{"compound": "beta-Si3N4", "system": "O_N–B_Si center, charge -1, spin 1/2, on the N site with 3 Si at a mean 1.74 Å, about C1 symmetry, nucleus: Si with 4 N at 1.72 to 1.76 Å, 3.1 Å from the atom with the most spin", "method": "PBEsol on HSE06 geometries", "remark": "this charge is never the stable one; the isotropic part lacks core polarization", "²⁹Si a_iso [MHz]": -99.6, "anisotropic ²⁹Si hyperfine constant b (A∥ = a + 2b) [MHz]": -3.89}
{"compound": "clean AlN(10-10) slab", "system": "surface Al atom (bonded to 3 N, and to Cl of the adsorbate; 0.1 Å above the adsorbate-free surface's top heavy atom) beside reacted MoO2Cl2 (split into ClMoO2 (on Al and N) and Cl (on Al)), adsorbed at an areal density of 1.08/nm²", "method": "r2SCAN ΔSCF on r2SCAN+rVV10 geometries", "remark": "its lab check passed, but had no case like this; other products may be lower", "ΔBE(Al 2p3/2) vs. the substrate peak [eV]": -0.05, "initial-state term of ΔEB(Al 2p3/2) relative to the substrate line [eV]": -0.21, "final-state contribution to the Al 2p3/2 core-level shift relative to the substrate peak [eV]": 0.16}
{"compound": "cubic ZnTe", "system": "Na_i, chemical potentials referenced to the elemental phases", "method": "rev-vdW-DF2 with HSE06 band edges", "remark": "a lower state may be missing; not checked against measurements", "defect formation enthalpy with the Fermi energy at midgap [eV]": 0.06, "lowest-formation-energy charge state at midgap [e]": 1}
{"compound": "H-terminated Si(100)-(2×1) (one H per dimer atom)", "system": "etch step (*Si)2(*SiH)SiH + NF2(g) → (*Si)2(*SiH)Si• + NHF2(g) (NF2• taking H), A_cell = 1.18 nm²", "method": "HSE06-D3(BJ)//r2SCAN+rVV10 with a ωB97M-V cluster correction", "remark": "not checked against measurements", "pre-reaction adsorption energy (negative = favorable) [eV]": -0.11, "relative energy of the separated products (separated reactants = 0) [eV]": 0.16, "reaction energy ΔEr (free reactants to adsorbed products, desorption excluded) [eV]": 0.00, "desorption energy of the gas-phase product [eV]": 0.15}
{"compound": "Cu2HfIn intermetallic", "space_group": "Fm-3m", "system": "relaxed using the r2SCAN functional", "method": "r2SCAN meta-GGA", "mean Fermi velocity vF [×10⁵ m/s]": 7.99}
{"compound": "rutile TiO2 with 1 Bi for Ti and 1 interstitial H in 8 formula units", "system": "lowest arrangement found, stress-free, space group P1", "method": "DFT-LDA", "remark": "not checked against measurements", "calculated Eg [eV]": 1.47}
{"compound": "ZB InP", "system": "H_i–H_i center, net charge 0 e", "method": "r2SCAN meta-GGA", "remark": "such values missed their lab check, which had only other elements; one k-point can split like atoms by about 0.3 eV", "ΔEB(In 3d) relative to the perfect crystal (initial state, mean of 4 atoms 2.6 Å from the defect centre) [eV]": 0.06, "ΔEB(P 2p) relative to the perfect crystal (initial state, mean of 2 atoms 2.9 Å from the defect centre) [eV]": 0.00, "ΔEB(P 2p) relative to the perfect crystal (initial state, mean of 4 atoms 3.0 Å from the defect centre) [eV]": -0.04, "ΔEB(In 3d) relative to the perfect crystal (initial state, mean of 4 atoms 4.9 Å from the defect centre) [eV]": 0.00}
{"compound": "isolated slab with 6 metal-atom layers built from bulk P42/nmc Hf0.5Zr0.5O2 in the (001) orientation", "system": "indexed on a 3.6 × 3.6 × 5.2 Å cell, Hf and Zr in alternate planes, at +1.5% biaxial strain, bare, held to its symmetry", "method": "HSE06 on r2SCAN+rVV10 geometries", "remark": "this method missed its lab check; keeps its phase only while its symmetry is held; the k-mesh can miss a band edge", "ionization energy (IE) from the bulk VBM to the mean vacuum level of the two faces [eV]": 8.75}
{"compound": "nitrogen on oxygen's site with extra hydrogen near the interface of amorphous SiO2 on amorphous InGaZnO4, model 2", "system": "depth in a-InGaZnO4 = 1.5 Å, relative to interface 1", "method": "HSE06 hybrid DFT", "remark": "one site in one model; the passivant doesn't stay bonded at the defect; its depth differs with its charge", "total spin magnetic moment (q = +2) [Bohr magnetons]": 0.00}
{"compound": "4H-SiC", "system": "Ca_Si, 4H, site Si_k, q = +1, 2S = 3, no phonon-carrier scattering, directional avg.", "method": "r2SCAN + T-matrix and Boltzmann transport", "remark": "this method missed its lab check on dopants that give free carriers; the defect's scattering is probably a little low; leaves out scattering by the defect's spin or reorientation; rough, as it's largely extrapolated to long waves", "lattice thermal conductivity at room temperature for a defect concentration of 1 × 10²¹ cm⁻³ [W m⁻¹ K⁻¹]": 52.5}
{"compound": "amorphous InGaZnO4 generated with a cooling rate of 270 K/ps", "system": "Zn atom (bonded to 4 O and 1 H; to 4 O without the defect; 1.99 Å from the defect) at interstitial H (charge -1; as H on metal; nearest metals In at 1.8 Å, Zn at 2.0 Å, Zn at 2.5 Å, Ga at 3.2 Å and Zn at 3.2 Å)", "method": "r2SCAN meta-GGA", "remark": "not checked against measurements; a learned potential made the glass; usually not the lowest form at this charge; includes a lasting rearrangement of the glass; without the cell's charged background, about 0.2 eV higher per unit of positive charge; with the core hole its sign may differ", "Zn 1s binding energy shift in the initial-state approximation, relative to the Zn mean in the pristine film [eV]": -0.06, "initial-state Zn 1s core-level binding energy shift relative to the same atom in the defect-free structure [eV]": -0.04}
{"compound": "the reaction Ti(CH3)Cl2* → TiCl2* + CH3* on Al-terminated Al3Ti(110)", "method": "harmonic transition-state theory on r2SCAN+rVV10//rev-vdW-DF2", "remark": "the same calculation in rev-vdW-DF2 missed its lab check on barriers; may include the slab's own magnetism", "log10 k_fwd (s⁻¹) at 200 °C": 7.8, "log10 k_fwd (s⁻¹) at 300 °C": 8.8, "log10 k_fwd (s⁻¹) at 400 °C": 9.6}
{"compound": "GeSi3", "space_group": "P-4m2", "system": "interstitial O, an ordered alloy", "method": "r2SCAN with HSE06 band edges", "remark": "a further charge may be stable; a lower state may be missing; this method missed its lab check", "only stable charge state q [e]": 0.00}
{"compound": "cleavage of the Si–N bond of the silicon nitride cluster model Si(OH)3-NHSiH3 by NH3 in aqueous solution", "system": "3 added explicit waters, c(etchant) = 1 mol/L, along the associative path", "method": "LC-ωPBE-D3(BJ)/SMD//B3LYP-D4", "remark": "this method missed its lab check", "Gibbs free energy of the third intermediate (adduct) relative to the separated reactants at 25 °C [kJ mol⁻¹]": 45.6, "free energy of the Si–N bond-breaking transition state TS4 relative to the isolated reactants at 25 °C [kJ mol⁻¹]": 72.7, "Gibbs free energy change from the separated reactants to the product complex at 25 °C [kJ mol⁻¹]": 37.1}
{"compound": "the fcc Cu(111) / 7.5 N atoms per nm² / fcc Cu(111) junction", "system": "listed from the bottom up, close-packed rows parallel, the two leads twinned", "method": "RPBE", "remark": "the same calculation in r2SCAN missed its lab check; an idealized interface; the parted faces rebuild; a lower structure may exist", "work of separation at the weakest cut [J/m^2]": 1.54}
{"compound": "Hf-doped rutile TiO2 (1 Hf replacing Ti in 8 formula units)", "system": "stress-free, space group C2/m, the ideal rutile cell's axes a ≤ b, single domain at 0 K and fixed strain", "method": "r2SCAN+rVV10 with PBEsol's Born charges and ε∞", "remark": "this method missed its lab check; undoped rutile TiO2 comes out much too soft", "effective dielectric constant along the c axis over a ±1 MV/cm field range": 212, "electric-field-induced polarisation in the c direction at 1 MV/cm [μC cm⁻²]": 18.67, "c-axis energy storage density (ESD) at 1 MV/cm [J/cm³]": 8.66}
{"compound": "isolated neutral W–Pb atom pair", "system": "lowest state found, referenced to the free atoms", "method": "scalar-relativistic PBE0", "remark": "not checked against measurements; lacks spin-orbit coupling, which matters here", "interatomic potential at 2 Å [eV]": 3.533, "interatomic potential at 2.2 Å [eV]": 0.265, "interatomic potential at 2.4 Å [eV]": -1.342, "interatomic potential at 2.6 Å [eV]": -1.860}
{"compound": "aqueous cleavage of the Hf-O bond of Hf(OH)3-OAl(OH)2(H2O) (a cluster model of doped or mixed HfO2) by HF with H3O⁺", "system": "explicit solvation by 3 extra waters, 1 molar etchant in preassociated form, bond from metal to entering group formed first", "method": "ωB97M-V/SMD//B3LYP-D4", "remark": "this method missed its lab check; the metal has fewer neighbors than in many solids, so may react far more easily than its film; the metal may hold too few waters; ωB97M-V's barriers on metals are below measured ones; forms with a further bridge, which can be much lower, were left out", "contribution of the gas-phase electronic energy to Δ‡G at T = 25 °C [kJ mol⁻¹]": 38.9, "continuum solvation correction ΔΔG_solv to the free-energy barrier at 25 °C [kJ mol⁻¹]": -11.7, "contribution of the zero-point energy change to the free energy of activation at 25 °C [kJ mol⁻¹]": 8.7, "thermal correction to ΔH‡ at 25 °C (ZPE not included) [kJ mol⁻¹]": -3.8, "−TΔS‡ at 25 °C [kJ mol⁻¹]": 9.0}
{"compound": "rock salt GaN with Zn on 8.33% of the cation sites and Ti on 8.33% of the cation sites", "system": "stress-free, one quasi-random Ga40Zn4Ti4N48 cell", "method": "HSE06 on r2SCAN+rVV10 geometries", "remark": "not checked against measurements", "highest occupied level relative to that of the wurtzite phase, aligned at the anions [eV]": 0.00, "CBM relative to wurtzite CBM (aligned at the anions) [eV]": -0.49}
{"compound": "Ru(0001) (clean surface)", "system": "HfCl4 adsorbed on a full inhibitor layer of 1,2,4-triazole (bound by triazole → C2H3N3*; 3.8 per nm²), less one molecule per cell,, in-plane cell area 1.57 nm²", "method": "rev-vdW-DF2//r2SCAN+rVV10", "remark": "not checked against measurements", "molecular ΔE_ads (negative for binding) [eV]": -2.28}
{"compound": "aqueous [SbCl6]⁻", "system": "octahedral, singlet", "method": "ωB97M-V/SMD//B3LYP-D4 with no outer waters", "highest occupied orbital eigenvalue εH [eV]": -10.610, "E(LUMO) (may correspond to a diffuse state) [eV]": -2.307, "implicit-solvent free energy of solvation [kJ mol⁻¹]": -162.6, "dipole moment μ about the centre of mass [D]": 0.01}
{"compound": "rutile TiO2", "space_group": "P42/mnm", "system": "F on O's site, charge 0, spin 1/2, about Cs symmetry, nucleus: Ti with 5 O at 1.98 to 2.04 Å and 1 F at 2.08 Å, with the most spin", "method": "PBEsol on HSE06 geometries", "spin-up minus spin-down electron count in the atom's Voronoi cell [electrons]": 0.418}
{"compound": "hydroxylated m-HfO2(-111) with terminal and bridging OH coverages of 2.3 and 2.3 nm⁻²", "system": "surface O atom (bonded to 2 H and Hf; donating an H bond to O; level with the adsorbate-free surface's top heavy atom) beside reacted HfCl4 (split into Cl3Hf (on Hf and O) and Cl (on Hf)), adsorbed at an areal density of 0.76/nm²", "method": "HSE06 ΔSCF on r2SCAN+rVV10 geometries", "remark": "its lab check passed, but had no case like this; other products may be lower", "O 1s binding energy (referenced to the vacuum level of the adsorbate-free surface, calibrated to one measured line) [eV]": 538.73, "ΔBE(O 1s) vs. the substrate peak [eV]": 3.53}
{"compound": "gas-phase reaction AgCl(CO) → AgCl + CO", "method": "ωB97M-V//PBE0-D3(BJ)", "remark": "not checked against measurements", "bond dissociation enthalpy at 298 K [kJ mol⁻¹]": 93.4, "reaction Gibbs free energy at 298 K and 1 bar [kJ mol⁻¹]": 51, "reaction Gibbs free energy at 500 K and 1 bar [kJ mol⁻¹]": 21, "reaction Gibbs free energy at 700 K and 1 bar [kJ mol⁻¹]": -9}